First-principles data

Calculations on triclinic titanium diphosphate (001) in P1̄ with r2SCAN+rVV10 (remark: about 1.9 eV less on a face of like energy) yield an ionisation energy I at the semilocal level of 9.94 eV and a semilocal EA of 6.51 eV.

Calculations on the (10-11) surface of ZrRe2 in R-3m with DFT-r2SCAN yield a surface energy per unit area of 2.88 J m-2.

Calculations on tetragonal BeCd₄S₅ in I4̄ with r2SCANh yield a theoretical band gap Eg of 2.64 eV.

With DFT-r2SCAN, we obtain for rhombohedral In₅Rh₆Ta in R3m a formation enthalpy of -0.38 eV/atom.

Calculations on monoclinic MgY₂NSe₂F in P2₁/m with DFT-HSE06 yield a theoretical band gap Eg of 3.40 eV.

Calculations on W6Re2PtC7 in R-3m with DFT-r2SCAN yield a net magnetization of 0.00 μ_B/atom.

With optB88-vdW, we obtain for orthorhombic Th₅InTe₄ in Pmma a formation enthalpy of -0.91 eV/atom.

Calculations on hexagonal HfLi₈O₆ in P6₃cm with DFT-HSE06 yield a theoretical Eg^dir of 5.72 eV.